| Formula | System | Functional | Remark | Infrared intensity (per cell, field normal to the surface) [km/mol] |
|---|---|---|---|---|
| hydroxylated α-cristobalite SiO2(101) (single silanols, 4.9 OH/nm²) | band of the antisymmetric C-H stretch of CH2 bonded to two C (2 modes per cell) at the reacting site after the step O-H* + Ir(MeCp)(chd) → O-Ir(chd)* + MeCpH (chd = 1,3-cyclohexadiene), slab model with a cell area of 1.6 nm² | rev-vdW-DF2 | not checked against measurements; the product may have lower forms | 4.7 |